DFT results

Calculations on a $\mathrm{P_{i}}$ center in TaN (P-62m) (P on the N site with the host atom pushed off it, p(PH$_{3}$) = p(H$_{2}$) = 1 bar, assuming no compound formation) with r²SCAN (remark: not checked against measurements; the small cell strains the interstitial, raising its energy) yield a log10 of the solubility in P atoms per host atom (100 °C) of -63.8, a log10 of the solubility in P atoms per host atom (400 °C) of -35.1 and a log10 of the solubility in P atoms per host atom (800 °C) of -21.7.